| Crystal | Symmetry | Case | Functional | Remark | Result |
|---|---|---|---|---|---|
| KTaF6 | Fm-3m | on the lattice of RbTaF6 | PET-MAD-S 1.6 (machine-learned potential) | without LO-TO splitting | ω_max(Γ) 668 cm⁻¹ |
| GaZnSc2 | No. 225 | - | LAK | - | V/N 19 Å³ per atom |
| AuCa2 | No. 139 | - | PBEsol | - | min. optical phonon freq. at Γ (imag. as negative) 115.3 cm⁻¹; 300 K lattice-scattering resistivity in the basal plane 11.91 μΩ·cm; phonon-limited resistivity along the c axis at 300 K 11.23 μΩ·cm; EPC constant λ 0.237; electronic mean free path at T = 300 K 12.10 nm |
| Ni2CoMgC | No. 123 | - | PET-OMat-S (machine-learned potential) | - | polycrystalline shear modulus in the Voigt-Reuss-Hill approximation 78.69 GPa; Hill Young's modulus EH 206.3 GPa; c11 324.2 GPa; c12 108.8 GPa; c13 99.43 GPa; c33 375.1 GPa |